| compound | symmetry | system | method | remark | result |
|---|---|---|---|---|---|
| LaPdSn | P-62m | - | rev-vdW-DF2 | doubtful: it includes the strain energy of another functional's geometry | formation enthalpy -0.9 eV per atom |
| Ag7Sn | Fm-3m | neutral Sn vacancy, 32-atom cell, Sn-rich | r²SCAN+rVV10+SOC | - | defect formation energy 1.2 eV |
| Au4GeSb3 | Pm-3m | nickel on the gold site (NiAu) (next to 6 Sb), 1 out of 16 | r²SCAN+rVV10 | - | density of states within about 0.4 eV of the Fermi energy 0.396 states/eV per atom |
| tin sesquioxide | C2/m | 2D sheet, 1L | HISS | - | electron effective mass 0.48 m_e |
| Cd4Mg2SSe5 | Pm | tellurium on the selenium site (TeSe) (site 1 of 5), 1 out of 10 | DFT-LDA | - | substitutional energy 0.7 eV |
| A-lanthanum oxide | - | silicon on the oxygen site (SiO) (6-fold site), dopant: Si, 11.1% | EV93 | - | computed HOMO-LUMO energy gap ΔEHL 0.000 eV |
| Mo6TiV | P4/mmm | niobium on the vanadium site (Nb_V), 1 out of 4 | GGA-PBEsol | - | density of states within about 0.4 eV of the Fermi energy 0.641 states/eV per atom |
| AgBiCl6Cs | C2 | - | r²SCAN | - | cell volume per atom 36 Å³ per atom |
| Sb2OSSe | C2/m | - | HSE06+D3 | - | computed energy gap 1.6 eV |
| ilmenite cadmium metastannate | R-3 | ruthenium on the cadmium site (RuCd), 1 out of 8 | r²SCAN | - | total magnetic moment per cell 0.073 μB; maximum site-projected spin moment 0.074 μB |
| MgTiZn2 | - | (110)-cut slab, ~9 Å thick, outermost Mg replaced by Cd | HISS | - | density of states within about 0.2 eV of the Fermi energy 0.320 states/eV per atom |
| AlAu2La2 | P4/mbm | - | r²SCAN+D3(BJ)+SOC | doubtful: it includes the strain energy of another functional's geometry | formation enthalpy -0.8 eV per atom |